compound; symmetry; system; functional; remark; result; lab value
ZnZrO2Se; P4/mmm; -; MACE-MPA-0 (machine-learned potential); without LO-TO splitting; highest optical phonon frequency at Γ 550 cm⁻¹; -
orthorhombic Sb₂Se₃; -; +1% biaxial strain parallel to (100); r2SCAN+D3(BJ); -; me* 0.40 mₑ; unstrained Sb2Se3 (Pnma): electron mass = 2.2 m_e
Ga₅Al₅C₆N₂; P3m1, trigonal; -; PET-OMat-S (machine-learned potential); -; E_form -0.1 eV atom⁻¹; -
Na₄CaCS; P6̄m2, hexagonal; -; GGA-PBEsol; -; "lattice constant a 4.493 Å; unit-cell edge length c 8.608 Å; theoretical density 1.943 g/cc; mean NN distance 2.680 Å; distance from carbon to the closest atom in its first coordination shell 2.594 Å; largest C–ligand distance in the first coordination shell 2.594 Å"; -